| Crystal | Symmetry | Case | Theory | Remark | Result |
|---|---|---|---|---|---|
| GeSi<sub>2</sub>N<sub>4</sub> | Pm | - | LAK | doubtful: it includes the strain energy of another functional's geometry | enthalpy of formation -0.88 eV per atom |
| Sb4Se3Te3 | P-1 | neutral Sb vacancy (next to 2 Se and 4 Te), 30-atom cell, from the pure elements | PBE+D3(BJ) | doubtful | ΔE<sub>f</sub> 1.54 eV |
| sulvanite (Cu<sub>3</sub>VS<sub>4</sub>) | - | substitutional molybdenum on the vanadium site (Mo<sub>V</sub>), substitution level 1/4 | PBE+U | - | total spin magnetic moment of the cell 1 μB; largest local spin magnetic moment μ<sub>spin</sub> 0.677 μB |
| Y-V-Al compound YVAl<sub>6</sub> | I4mm | - | DFT (PBEsol) | - | K<sub>0</sub> 97 GPa |